| formula | space group | case | functional | result |
|---|---|---|---|---|
| Zr2Nb2Ta4SiGe3 | I4mm | -0.8% uniaxial strain parallel to [001] | PBEsol | calculated electronic band gap 0.00 eV |
| Ag2CuSiS2Se2 | C2 | - | PET-MAD-S 1.6 (machine-learned potential) | E_form -0.36 eV/atom |
| Zr3Ir2RhAl3 | P-62m | - | WC | mean density of states in a window of roughly ±0.2 eV centred on E_F 0.545 states/eV per atom |
| PdAuIn | I4mm | -1.5% uniaxial strain along [001] | PET-OMAD-S (machine-learned potential) | strain energy per atom 0.580 meV/atom; σ (uniaxial, tension positive) -0.770 GPa |